{"compound": "gas-phase ligand-transfer reaction leading from WCl6 + Al(N(CH3)2)3 to W(N(CH3)2)Cl5 + Al(N(CH3)2)2Cl", "method": "transition-state theory with Eckart tunneling on ωB97M-V//ωB97X-D3(BJ) (ωB97X-V for some structures)", "remark": "not checked against measurements", "log10 of the ratio of reaction rate to collision rate at 100 °C in the high-pressure limit": -7.0, "log10 of the ratio of reaction rate to collision rate at 200 °C in the high-pressure limit": -6.7, "log10 of the ratio of reaction rate to collision rate at 300 °C in the high-pressure limit": -6.5, "log10 of the ratio of reaction rate to collision rate at 400 °C in the high-pressure limit": -6.3}
{"compound": "OH-terminated α-cristobalite SiO2(101), 4.9 single SiOH/nm²", "system": "reaction O-H* + V(NEtMe)4 → O-V(NEtMe)3* + HNEtMe (first ligand exchange), lateral cell area of 1.63 nm²", "method": "RPBE//r²SCAN+rVV10", "remark": "r2SCAN+rVV10 missed its lab check on barriers; a barrierless path may exist; a higher saddle may lie on the way; other bonds change too; the saddle covers only a later part of the step", "overall kinetic barrier for reaction and desorption (largest cumulative climb between any state and a later one) [eV]": 0.76}
{"compound": "gaseous Fe(CO)3(py)", "system": "name: tricarbonyl(pyridine)iron", "method": "ωB97M-V//ωB97X-D3(BJ)", "remark": "not checked against measurements", "ionisation energy (vertical) [eV]": 6.55}
{"compound": "pristine C54 TiSi2(001)", "system": "N atom (bonded to 2 C and Zr, and to Ti of the surface; one of 3 alike) of intact adsorbed ZrCp(NMe2)3, adsorption density 0.64 nm⁻²", "method": "RPBE ΔSCF on r²SCAN+rVV10 geometries", "remark": "its lab check passed, but had no case like this; the thin slab distorts; the surface is metastable, as it has a lower form; at best metastable, as a reacted form is lower", "N 1s core-level binding energy (CLBE, Fermi-level reference, aligned to one measured peak) [eV]": 398.77}
{"compound": "(0001) face of wurtzite-structure ZnO after hydroxylation, carrying 5.6 OH bridges per nm²", "system": "surface O atom (bonded to H and Zn, and to Al of the adsorbate; donating an H bond to O; 0.6 Å above the adsorbate-free surface's top heavy atom; one of 2 alike) beside reacted AlCl3 (split into AlCl2 (on O and Zn) and Cl (on Zn)), adsorption density 0.92 nm⁻²", "method": "r²SCAN ΔSCF on r²SCAN+rVV10 geometries", "remark": "its lab check passed, but had no case like this; the slab has an unscreened polarization field; other products may be lower", "relaxation contribution to the O 1s chemical shift with respect to the substrate peak [eV]": 1.41}
{"compound": "the reaction CH3OH* → CH2OH* + H* on Mo/Si-terminated tetragonal MoSi2(110)", "method": "r²SCAN+rVV10//rev-vdW-DF2", "remark": "not checked against measurements", "energy of reaction with all species adsorbed separately [eV]": 0.58}
{"compound": "amorphous SiOCN with 11% H (modelled as Si40O40N18C10H14)", "system": "reaction Si-N + H2S → Si-SH + H-N of one molecule with one Si-N bond, at one 1.74 Å bond picked as typical, with the attacked Si bonded to 2 O and 2 N, and the leaving N to 3 Si at angles of 107° and 124° to the bond", "method": "r²SCAN on r²SCAN+rVV10 geometries", "remark": "barely checked against measurements; the glass is a bond-switching model; probably about 0.2 eV too low, to judge by coupled cluster on molecules", "E(TS) − E(free molecule) − E(empty glass) [eV]": 2.52, "activation energy relative to the molecule's lowest-energy state next to the bond [eV]": 2.81}
{"compound": "polar orthorhombic (Pca21) HfO2 with Gd on 6.25% of the cation sites and compensating vacancies on 1.56% of the O sites", "system": "clamped to the polar phase's (001) plane at +1% biaxial strain, in its own lowest orientation, one quasi-random Hf30Gd2O63 cell", "method": "r²SCAN+rVV10", "effective coordination number of gadolinium": 6.4, "mean bond distance of Gd to its bonded neighbours [Å]": 2.295, "effective coordination number of hafnium": 6.6, "mean bond distance of Hf to its bonded neighbours [Å]": 2.132, "effective coordination number of oxygen": 3.4, "mean bond distance of O to its bonded neighbours [Å]": 2.137}
{"compound": "gaseous SbBr", "system": "name: antimony monobromide", "method": "G0W0@ωB97X-D3(BJ)//ωB97X-D3(BJ)", "remark": "not checked against measurements", "ionisation energy of occupied level 1, counted from the highest, degenerate levels grouped [eV]": 8.6, "ionisation energy of occupied level 2, counted from the highest, degenerate levels grouped [eV]": 10.9, "ionisation energy of occupied level 3, counted from the highest, degenerate levels grouped [eV]": 11.4, "ionisation energy of occupied level 4, counted from the highest, degenerate levels grouped [eV]": 11.9, "ionisation energy of occupied level 5, counted from the highest, degenerate levels grouped [eV]": 16.0, "ionisation energy of occupied level 6, counted from the highest, degenerate levels grouped [eV]": 17.6}
{"compound": "ordered In0.25Al0.75P", "space_group": "P-43m", "system": "H atom occupying a P lattice site (HP), ordered phase of the alloy", "method": "HSE06", "remark": "a charge may not be stable; the host's gap may be too narrow", "charge-state transition level (0/−) referenced to the VBM [eV]": 2.12, "charge-state transition level (0/−) under the CBM [eV]": 0.28, "charge-state transition level (−/2−) referenced to the VBM [eV]": 2.30, "charge-state transition level (−/2−) under the CBM [eV]": 0.11}
{"compound": "2H-WSe2", "space_group": "P63/mmc", "system": "O on Se's site next to O on Se's site, 2H polytype, at the measured lattice, charge 0, D3h symmetry, atom: the other of the defect's two O, with 3 W and 1 O as neighbours", "method": "r²SCAN", "largest eigenvalue of the on-site force-constant matrix (all other atoms held fixed) [eV/Å²]": 20.0, "on-site force constant along the intermediate principal axis (all other atoms fixed) [eV/Å²]": 12.5, "lowest eigenvalue of the single-atom Hessian (all other atoms frozen) [eV/Å²]": 12.5}
{"compound": "otherwise Cl-covered Ge(001)-2×1", "system": "reaction Si3H8(g) → Si2H5* + SiH3* (dissociative adsorption) at the two atoms of one dimer (bare Ge and bare Ge), 2.56 nm² cell", "method": "RPBE//r²SCAN+rVV10", "remark": "not checked against measurements; one fragment hasn't reached its own site; other bonds change too", "reaction energy from separated reactants to product [eV]": 0.85}
{"compound": "vapor-phase conversion of Al(C2H5)F2 and Zn(C2H5)2 into Al(C2H5)2F and Zn(C2H5)F by exchange of ligands", "method": "PBE0-D3(BJ) on a saddle from the learned potential OrbMol-v2", "remark": "not checked against measurements; DFT didn't confirm this saddle", "zero-point-exclusive TS energy relative to the reactants at infinite separation (S = 0 path, elementary step 1 of 2) [kJ/mol]": -14.6}
{"compound": "Si0.5Ge0.5(100)-(2×1) with one Cl per dimer atom", "system": "etch step (*Ge)(*GeCl)(*Si)SiCl + H(g) → Si-H-Ge, with the radical bridging the two atoms whose bond has parted (H• breaking the Si-Ge back bond, from the Si side), A = 1.22 nm² per surface cell", "method": "r²SCAN+rVV10", "remark": "a structure isn't fully relaxed; its electronic state is in doubt; one random arrangement of the alloy", "d_Si-H (new bond, product) [Å]": 1.62}
{"compound": "a free-standing (101) film of 8 cation layers cut from polar orthorhombic (Pca21) Hf0.5Zr0.5O2", "system": "polar axis c, Hf and Zr in alternate planes, with 3 HF taken up on each face per 37 Å² cell", "method": "r²SCAN+rVV10", "remark": "not checked against measurements; the bare film is only metastable; it may have no barrier to the lower form; sensitive to the arrangement of H; only metastable", "change in ionization potential relative to the bare film (from the bulk VBM, averaged over both surfaces) [eV]": 0.57}
{"compound": "the reaction CH3OH* → CH3* + OH* on Ru(0001) precovered with 1.9 chd per nm²", "system": "1.59 nm² cell, chd: 1,3-cyclohexadiene", "method": "harmonic transition-state theory on RPBE//rev-vdW-DF2", "remark": "a structure isn't fully relaxed", "log10 of the reverse rate coefficient in s⁻¹ per surface site at 300 °C, for unit coverages of the reacting species": -3.2, "log10 of the reactive uptake coefficient at 300 °C, excluding site blocking by the layer": -15.0}